First-principles data

gaseous Ru(allyl)I(CO), name: (allyl)(carbonyl)iodoruthenium by ωB97X-D3(BJ) => min. Ru-C distance (centre to ligand) 1.788 angstrom, longest centre–ligand distance r_max(Ru–C) 2.139 angstrom, interatomic distance d(Ru-I) 2.546 angstrom, θ(C–Ru–I) 100 °, C-Ru-allyl angle 97 degrees, I-Ru-allyl angle 163 degrees